Simulation summary

cubic W [Pm3̄n], manganese diffusing interstitially by r²SCAN (remark: not checked against measurements; activation energies built on it missed their lab check) -> activation energy for migration in three dimensions 0.95 eV
cubic WN [Pm3̄m], bismuth diffusing interstitially by RPBE on r2SCAN geometries (remark: not checked against measurements; a lower path may be missing) -> activation energy for migration in three dimensions 4.14 eV, formation energy of the highest transition state for Bi migration, referenced to bulk Bi 11.14 eV, direct interstitial hopping barrier (no intermediate substitutional configuration) 4.25 eV
diffusion of the pair of substitutional Al and a vacancy on Si sites in bulk MnP-type NiSi by RPBE (remark: not checked against measurements) -> activation energy for migration 1.34 eV
cubic Mo₃Si [Pm3̄n], ruthenium diffusion by exchange with a vacancy, replacing molybdenum, with a molybdenum-site vacancy as its partner by optB86b-vdW on r2SCAN geometries (remark: not checked against measurements; an upper bound; activation energies built on it missed their lab check) -> diffusion barrier along [010] 2.85 eV, upper limit on the migration energy for diffusion in all three dimensions 2.86 eV, peak energy of the highest impurity–vacancy exchange step, measured from the most strongly bound impurity–vacancy pair 2.26 eV
periclase (MgO), beryllium diffusing interstitially, path: the lowest for long-range travel, charge +2 by PBEsol (remark: not checked against measurements) -> migration energy barrier 2.15 eV, pressure derivative of the migration barrier, dE_m/dP 4.9 Å³, lowest slope of migration energy vs. tensile biaxial strain in the (001) plane among hop orientations -244 meV/%, strain derivative of the migration barrier for biaxial strain in the (001) plane (tensile positive), maximum over orientations 23 meV/%, lower limit over orientations of the slope of hopping barrier versus tensile strain, uniaxial loading along [110] -185 meV/%, upper limit over orientations of the slope of hopping barrier versus tensile strain, uniaxial loading along [110] 11 meV/%
diffusion of the O interstitial or interstitialcy along the (0001) twin boundary in WC-type TaN by r²SCAN (remark: not checked against measurements) -> migration energy barrier in the [112̄0] direction 4.50 eV, migration energy barrier in the [1̄100] direction 4.50 eV, migration barrier along the easiest direction, referenced to bulk 0.24 eV, migration barrier in the easiest direction minus the bulk's, plus the segregation energy 0.36 eV
hexagonal Ti₂AlC [P6₃/mmc], nickel diffusing interstitially by r²SCAN (remark: not checked against measurements) -> migration energy in the (001) plane 0.69 eV, upper limit on the migration energy for diffusion in all three dimensions 5.90 eV, formation energy of the highest transition state for Ni migration, referenced to bulk Ni 0.65 eV
trigonal W₂C [P3̄1m], gallium diffusion by exchange with a vacancy, replacing tungsten, with a tungsten-site vacancy as its partner by RPBE on r2SCAN geometries (remark: not checked against measurements; activation energies built on it missed their lab check) -> diffusion barrier along [001] 3.14 eV, upper limit on the migration energy for diffusion in all three dimensions 3.51 eV, peak energy of the highest impurity–vacancy exchange step, measured from the most strongly bound impurity–vacancy pair 2.72 eV
Mo adatom on Al/Mo-terminated A15 Mo3Al(100), most stable bulk-truncated termination by RPBE (remark: the same calculation in r2SCAN missed its lab check on pure metals' adatoms; a lower path may exist; this ideal face wouldn't be stable in equilibrium) -> energy barrier to surface migration in the slower of two mutually perpendicular directions 2.04 eV, activation energy of diffusion, formation plus migration (along the slower of two perpendicular surface axes, stoichiometric crystal at 300 °C) 2.67 eV, migration energy barrier ΔEm for the faster of two perpendicular axes in the surface plane 2.04 eV, activation energy of diffusion, formation plus migration (along the faster of two perpendicular surface axes, stoichiometric crystal at 300 °C) 2.67 eV